With DFT-r2SCAN, we obtain for CuAu-ordered Ga₀.₅Al₀.₅N a volume of 10.9 Å³ per atom. Calculations on Pt₂PdZrSc₂ in C2/c (under biaxial strain of -1% in the (001) plane) with DFT-HSE06 yield a volume of 18.5 Å³ per atom.